Calculated properties

Sc2Ti2MoAl3 (F222, orthorhombic) / HSE06 / calculated band gap Eg 0.0 eV
Sc3Si5 (P31m, trigonal), neutral v_{Si} (6-fold site), 24-atom supercell, Sc-rich conditions / vdW-DF-C09 (remark: doubtful: it includes the strain energy of another functional's geometry) / E_form -0.2 eV
Ti2ZnN (P6_3/mmc, hexagonal), Au_{Ti}, substituted fraction x = 1/16 / PBEsol / DOS near EF (about ±0.4 eV) 0.536 states/eV per atom
AuCuF6 (R-3, rhombohedral) / PET-MAD-S 1.6+D3(BJ) (machine-learned potential) (remark: without LO-TO splitting) / top zone-centre optical mode 549 cm⁻¹